Calculated properties

Calculations on the (11-20) surface of trigonal Mg3P2 (trimagnesium diphosphide) (P-3m1, #164) (10.3 Å slab) with GGA-PBEsol yield an ionisation energy of 4.4 eV.

Calculations on a sheet of AlNbN2Br2 (Pm) (1 layer) with r²SCAN (remark: doubtful) yield an ionisation energy of 5.8 eV.

With GGA-PBE, we obtain for the (010) surface of orthorhombic As1 Ga1 In1 P1 (Pmc21, #26) (7.2 Å slab) an ionisation energy of 4.9 eV.

Calculations on the (110) surface of zinc blende aluminium antimonide (6.6 Å slab) with HSE06@PBE yield an ionisation energy of 5.2 eV. When it is measured, the ionisation energy is 5.22 eV (single crystal, (110) face, 2e+17 carriers per cm³, 300 K, p-type, photoemission threshold).

Calculations on the (100) surface of monoclinic MgSiO3 (magnesium metasilicate) (C2/m, #12) (15.5 Å slab) with GGA-PBE yield an ionisation energy of 6.5 eV.

Calculations on a freestanding sheet of hexagonal Se1 Te1 W1 (P63mc, #186) (number of layers: 2) with PBE+rVV10L (remark: doubtful) yield an ionisation energy of 5.3 eV.

Calculations on a (100)-cut slab of Ga2O3 (gallia) (approximately 12 Å thick) with DFT-LDA yield an ionisation energy of 7.5 eV.

With GGA-PBE, we obtain for the (100) surface of tetragonal ordered Sn0.5Ge0.5O2 (P-421m, #113) (9.3 Å slab) an ionisation energy of 8.0 eV.

With GGA-PBE, we obtain for the (100) surface of rutile GeO2 (P42/mnm) (11.1 Å film) an ionisation energy of 8.2 eV.

Calculations on a sheet of W2S3Se (P2/m) (1 layer) with PBE0@PBE (remark: doubtful) yield an ionisation energy of 6.3 eV.

Calculations on the (11-20) surface of InAlAsSb (R3m) (4.4 Å film) with GGA-PBE yield an ionisation energy of 5.2 eV.

With r²SCAN, we obtain for the (100) surface of Li2GeO3 (Cmc21) (14.5 Å film) an ionisation energy of 6.5 eV.

With PBE+D3(BJ), we obtain for a freestanding sheet of trigonal ordered InSe0.5S0.5 (P3m1, #156) (number of layers: 3) (remark: doubtful) an ionisation energy of 5.8 eV.

Calculations on a freestanding sheet of Hf1 S2 Te2 Zr1 with r²SCAN (remark: doubtful) yield an ionisation energy of 4.7 eV.

With PBE+D3, we obtain for the (010) surface of monoclinic Cd2 Se3 Te1 Zn2 (Cm, #8) (10.5 Å slab) an ionisation energy of 5.5 eV.

With WC, we obtain for the (100) surface of tetragonal HfO2 (hafnium dioxide) (P42/nmc, #137) (14.4 Å slab) an ionisation energy of 5.7 eV.